Simulation summary

Calculations on rhombohedral CdTiO3 (for T = 600 K) with r2SCAN yield a lattice thermal conductivity κ_L in the a direction of 3.4 W m⁻¹ K⁻¹, a lattice thermal conductivity along the b axis of 3.4 W m⁻¹ K⁻¹ and a κ_L along c of 2.8 W m⁻¹ K⁻¹.
Calculations on YSnF7 (P2_1/c) (for T = 600 K) with r2SCAN yield a lattice contribution to the thermal conductivity of 1.5 W m⁻¹ K⁻¹, a κ_lat without phonon-isotope scattering of 1.5 W m⁻¹ K⁻¹, a κ_L at 100 nm grain size of 1.4 W m⁻¹ K⁻¹, a phonon thermal diffusivity of 0.55 mm²/s, an isochoric heat capacity Cv of 2.71 MJ/(m³ K) and a heat-capacity-weighted mean anharmonic linewidth relative to frequency (%) of 6.9.
With r2SCAN, we obtain for Ba2IrO4 (I41/acd) (at 300 K) (remark: metallic, and in good metals electrons carry most of the heat; the lattice part leaves out scattering by electrons, so may be too high) a lattice contribution to the thermal conductivity of 2.7 W m⁻¹ K⁻¹, a κ_lat without phonon-isotope scattering of 2.7 W m⁻¹ K⁻¹, a κ_L at 100 nm grain size of 2.2 W m⁻¹ K⁻¹, a phonon thermal diffusivity of 1.2 mm²/s, an isochoric heat capacity Cv of 2.31 MJ/(m³ K) and a heat-capacity-weighted mean anharmonic linewidth relative to frequency (%) of 4.9.
Calculations on BaCrTeO6 (C2) (for T = 300 K) with r2SCAN yield a lattice thermal conductivity κ_L in the a direction of 4.0 W m⁻¹ K⁻¹, a lattice thermal conductivity along the b axis of 3.8 W m⁻¹ K⁻¹ and a κ_L along c of 2.2 W m⁻¹ K⁻¹.
Calculations on Cu2GaAlO4 (P-3m1) (for T = 300 K) with r2SCAN yield a lattice thermal conductivity κ_L in the a direction of 33 W m⁻¹ K⁻¹, a lattice thermal conductivity along the b axis of 33 W m⁻¹ K⁻¹ and a κ_L along c of 52 W m⁻¹ K⁻¹.
With r2SCAN, we obtain for arsenopyrite-type RuSbS (for T = 300 K) a lattice thermal conductivity κ_L in the a direction of 22 W m⁻¹ K⁻¹, a lattice thermal conductivity along the b axis of 20 W m⁻¹ K⁻¹ and a κ_L along c of 22 W m⁻¹ K⁻¹.
Calculations on In2SnO5 (Cmcm) (at 300 K) with r2SCAN yield a lattice contribution to the thermal conductivity of 8.4 W m⁻¹ K⁻¹, a κ_lat without phonon-isotope scattering of 8.4 W m⁻¹ K⁻¹, a κ_L at 100 nm grain size of 5.3 W m⁻¹ K⁻¹, a phonon thermal diffusivity of 3.7 mm²/s, an isochoric heat capacity Cv of 2.29 MJ/(m³ K) and a heat-capacity-weighted mean anharmonic linewidth relative to frequency (%) of 2.6.
With r2SCAN, we obtain for IrSn4 (P3121) (at 300 K) (remark: metallic, and in good metals electrons carry most of the heat; the lattice part leaves out scattering by electrons, so may be too high) a lattice thermal conductivity κ_L in the a direction of 2.8 W m⁻¹ K⁻¹, a lattice thermal conductivity along the b axis of 2.8 W m⁻¹ K⁻¹ and a κ_L along c of 3.3 W m⁻¹ K⁻¹.
With r²SCAN+rVV10, we obtain for CoInTiS3 (P2_1/m) (for T = 300 K) a lattice thermal conductivity κ_L in the a direction of 0.60 W m⁻¹ K⁻¹, a lattice thermal conductivity along the b axis of 2.7 W m⁻¹ K⁻¹ and a κ_L along c of 0.73 W m⁻¹ K⁻¹.
With r2SCAN, we obtain for chalcopyrite ZnSiP2 (I-42d) (for T = 300 K) a lattice thermal conductivity κ_L in the a direction of 28 W m⁻¹ K⁻¹, a lattice thermal conductivity along the b axis of 28 W m⁻¹ K⁻¹ and a κ_L along c of 28 W m⁻¹ K⁻¹.
With r2SCAN, we obtain for clinopyroxene ZnSiO3 (C2/c) (at 300 K) a lattice contribution to the thermal conductivity of 3.3 W m⁻¹ K⁻¹, a κ_lat without phonon-isotope scattering of 3.3 W m⁻¹ K⁻¹, a κ_L at 100 nm grain size of 2.8 W m⁻¹ K⁻¹, a phonon thermal diffusivity of 1.3 mm²/s, an isochoric heat capacity Cv of 2.52 MJ/(m³ K) and a heat-capacity-weighted mean anharmonic linewidth relative to frequency (%) of 3.1.
With r2SCAN, we obtain for Gd2GeO5 (Pnma) (for T = 600 K) a lattice thermal conductivity κ_L in the a direction of 2.9 W m⁻¹ K⁻¹, a lattice thermal conductivity along the b axis of 4.6 W m⁻¹ K⁻¹ and a κ_L along c of 2.6 W m⁻¹ K⁻¹.
Calculations on W2Se3S (P-6m2) (at 600 K) with r²SCAN+rVV10 yield a lattice thermal conductivity κ_L in the a direction of 38 W m⁻¹ K⁻¹, a lattice thermal conductivity along the b axis of 38 W m⁻¹ K⁻¹ and a κ_L along c of 0.65 W m⁻¹ K⁻¹.
With r2SCAN, we obtain for NaCdPO4 (Pnma) (for T = 600 K) a lattice contribution to the thermal conductivity of 1.5 W m⁻¹ K⁻¹, a κ_lat without phonon-isotope scattering of 1.6 W m⁻¹ K⁻¹, a κ_L at 100 nm grain size of 1.4 W m⁻¹ K⁻¹, a phonon thermal diffusivity of 0.53 mm²/s, an isochoric heat capacity Cv of 2.90 MJ/(m³ K) and a heat-capacity-weighted mean anharmonic linewidth relative to frequency (%) of 7.4.
Calculations on MoO2 (R3m) (for T = 300 K) with r²SCAN+U+rVV10 yield a lattice contribution to the thermal conductivity of 130 W m⁻¹ K⁻¹, a κ_lat without phonon-isotope scattering of 160 W m⁻¹ K⁻¹, a κ_L at 100 nm grain size of 49 W m⁻¹ K⁻¹, a phonon thermal diffusivity of 54 mm²/s, an isochoric heat capacity Cv of 2.51 MJ/(m³ K) and a heat-capacity-weighted mean anharmonic linewidth relative to frequency (%) of 0.39.
With r2SCAN, we obtain for Ca3P4 (Fdd2) (at 300 K) a lattice contribution to the thermal conductivity of 3.5 W m⁻¹ K⁻¹, a κ_lat without phonon-isotope scattering of 3.5 W m⁻¹ K⁻¹, a κ_L at 100 nm grain size of 2.5 W m⁻¹ K⁻¹, a phonon thermal diffusivity of 2.1 mm²/s, an isochoric heat capacity Cv of 1.68 MJ/(m³ K) and a heat-capacity-weighted mean anharmonic linewidth relative to frequency (%) of 1.6.